HfZr3Bi2P2 in P3m1 by DFT-r2SCAN → interband ε_2 at 0.5 eV 54, interband ε_2 at 0.75 eV 44, interband ε_2 at 1 eV 33, interband ε_2 at 1.25 eV 27, interband ε_2 at 1.5 eV 21, interband ε_2 at 2 eV 17
rhombohedral Ba3 In7 Mg2 in R-3m, No. 166 by DFT-r2SCAN → interband ε_2 at 3 eV 9.5, interband ε_2 at 5 eV 3.6